trigonal chromium diselenide (CrSe₂) (space group P3̄m1, no. 164)
functional: optB86b-vdW
exfoliation energy: 32.9 meV/Å²

monoclinic Cr1 Te8 Ti3 (space group C2/m, no. 12)
functional: r²SCAN+rVV10
exfoliation energy: 21.8 meV/Å²

monoclinic chromium tritelluride (CrTe₃) (space group P2₁/c, no. 14)
functional: r²SCAN+rVV10
exfoliation energy: 19.9 meV/Å²

trigonal hafnium molybdate (HfMo₂O₈) (space group P3̄1c, no. 163)
functional: r²SCAN+rVV10
exfoliation energy: 31.7 meV/Å²

TaSe (space group R-3m)
functional: r²SCAN+rVV10
exfoliation energy: 24.2 meV/Å²
non-dispersion part of the exfoliation energy: 4.07 meV/Å²

orthorhombic tungsten(VI) dichloride dioxide (WO₂Cl₂) (space group Pmc2₁, no. 26)
functional: r²SCAN+D4
exfoliation energy: 9.4 meV/Å²
ionisation energy of a free-standing layer: 8.397 eV
isolated-layer net areal moment density m/A: 0 μB per nm²
computed ΔE (lowest direct gap − fundamental gap, free-standing 1L): 0.07 eV
computed ΔEg (free-standing 1L − bulk): 0.05 eV

monoclinic Cr3 Nb5 Se20 (space group Pm, no. 6)
functional: r²SCAN+rVV10
exfoliation energy: 25.65 meV/Å²

Ta7S12 (space group P-31m)
functional: r²SCAN+rVV10
exfoliation energy: 27.1 meV/Å²
non-dispersion part of the exfoliation energy: 5.9 meV/Å²

orthorhombic I1 S1 Zr1 (space group Cmcm, no. 63)
functional: r²SCAN+rVV10
exfoliation energy: 16.6 meV/Å²

tetragonal Hf3 Se2 (space group I4/mmm, no. 139)
functional: r²SCAN+D4
exfoliation energy: 22.2 meV/Å²
non-dispersion part of the exfoliation energy: 9.36 meV/Å²

moncheite (platinum ditelluride)
functional: r²SCAN+D4
exfoliation energy: 23.2 meV/Å²
non-dispersion part of the exfoliation energy: 5.98 meV/Å²

monoclinic O1 Sb2 Se2 (space group C2/m, no. 12)
functional: r²SCAN+D4
exfoliation energy: 22.2 meV/Å²
non-dispersion part of the exfoliation energy: 9.76 meV/Å²

monoclinic Fe1 Nb1 Se3 (space group P2₁/m, no. 11)
functional: r²SCAN+rVV10
exfoliation energy: 20.8 meV/Å²

hexagonal Ba1 Cu1 (space group P6₃/mmc, no. 194)
functional: r²SCAN+rVV10
exfoliation energy: 38.8 meV/Å²
non-dispersion part of the exfoliation energy: 31.1 meV/Å²

rhombohedral Mn1 Se4 Sn2 (space group R3̄m, no. 166)
functional: r²SCAN+rVV10
exfoliation energy: 21.6 meV/Å²
non-dispersion part of the exfoliation energy: 6.02 meV/Å²

ScInTe3 (space group Cmc21), orbitals: In Sc Te
functional: r²SCAN+rVV10
exfoliation energy: 16.5 meV/Å²
In s-orbital character of the VBM in the freestanding monolayer: 0.00 %
relative In-p weight at the valence band edge of the isolated layer: 1 %
Sc s-orbital character of the VBM in the freestanding monolayer: 0.00 %
Sc d-projected weight of the highest occupied states in a free-standing layer: 0.00 %
Te s-orbital character of the VBM in the freestanding monolayer: 0.00 %